Computed values

At the DFT-r2SCAN level, CaGdZn2Ge2 (space group P-3m1, #164) shows an enthalpy of formation of -0.66 eV/atom.
At the r2SCAN+U level, NiTiF6 (space group R-3) shows an enthalpy of formation of -3.15 eV/atom.
At the DFT-r2SCAN level, Ba3Lu4O9 (space group R32) shows an enthalpy of formation of -3.48 eV/atom.
According to r2SCAN+U, NaTl2CrO4 (space group Imm2) has a density of 5.83 g/cm3 and an energy relative to the most stable decomposition products of 76 meV atom⁻¹.
According to DFT-HSE06, Rb3CuC4 (space group R-3m) has a calculated minimum direct energy gap of 4.15 eV, a density of 2.79 g/cm3 and an energy relative to the most stable decomposition products of 322 meV atom⁻¹.
According to a learned potential, on a structure that the potential relaxed and DFT didn't, Li11BiO8 (space group C2/m) has a volume of the MLFF-optimized structure without DFT optimization of 8.85 Å³ per atom, a MLFF formation energy E_form of the MLFF-optimised structure without DFT re-optimisation of -1.936 eV/atom and a ML-potential decomposition energy (negative if stable, structure relaxed by the potential and not by DFT) of 13 meV atom⁻¹.
At the r2SCAN+rVV10 level, AgNbO3 (space group Pm-3m, #221) shows a total magnetic moment per atom of 0.00 μB/atom.
At the DFT-PBE level, Li6CoAl3 (space group Pmm2, #25) shows a mean atomic volume of 15.9 Å³ per atom.